PbPtSe3 (Cmcm) was studied in r2SCAN+rVV10, where its shear elastic modulus equals 25 GPa and its Young's modulus E equals 66 GPa. Within DFT (r2SCAN), cubic Be3 Cu12 Si4 (I4̄3d, No. 220) is found to have a shear elastic modulus of 75 GPa and a Young's modulus E of 196 GPa. Within DFT-PBEsol, tetragonal Ge1 O2 (I4₁/amd, No. 141) is found to have a shear elastic modulus of 90 GPa and a Young's modulus E of 232 GPa. In experiments on Ge1 O2 (amorphous), the Young's modulus is 43 GPa. In experiments on Ge1 O2 (tetragonal, P42/mnm), the shear modulus is 150 GPa (isotropic average). orthorhombic Hf3 N1 Sc1 (Pmn2₁, No. 31) was studied in DFT (r2SCAN), where its shear elastic modulus equals 68 GPa and its Young's modulus E equals 173 GPa. orthorhombic Hg1 Se3 Zn2 (Imm2, No. 44) was studied in r2SCAN+rVV10, where its shear elastic modulus equals 23 GPa and its Young's modulus E equals 61 GPa. Within DFT (r2SCAN), wurtzite-derived Mg₂SbN₃ is found to have a shear elastic modulus of 65 GPa and a Young's modulus E of 165 GPa. Within DFT (r2SCAN), cubic Eu1 Pd3 Se4 (Pm3̄n, No. 223) is found to have a shear elastic modulus of 27 GPa and a Young's modulus E of 73 GPa. Within DFT (r2SCAN), Nb3WO5 (Amm2) is found to have a shear elastic modulus of 122 GPa and a Young's modulus E of 312 GPa.